Calculated properties

Formula & Symmetry & Method & Formation energy [eV per atom] \\
\hline
monoclinic Na₃Ba₂Th₃F₁₈ & Cm & r²SCAN+rVV10 & -4.05 \\
CaLa2Ga6 & P6/mmm & r²SCAN & -0.74 \\
monoclinic Cu(HSO₄)₂ & P2₁/c & PBEsol & -1.17 \\
Ba2VReO8 & I-4 & r²SCAN & -2.67 \\
MgRuGa2 & P21/c & r²SCAN & -0.37 \\
tetragonal SrAl₃Si & P4/nmm & r²SCAN & -0.26 \\
monoclinic Cs₁₂Br₁₃ & P2/m & r²SCAN+rVV10 & -1.96 \\
Y2PtGeH & Amm2 & r²SCAN & -0.94 \\
trigonal Tl₆W₂TeO₁₈ & P3 & r²SCAN+rVV10 & -1.33 \\
monoclinic Ni₉Rh₂O₁₃ & C2/m & r²SCAN & -1.00 \\
Ba2Sn2AsP3 & Fmm2 & r²SCANh & -0.73 \\
orthorhombic TiVGaC & Pnma & r²SCAN & -0.73 \\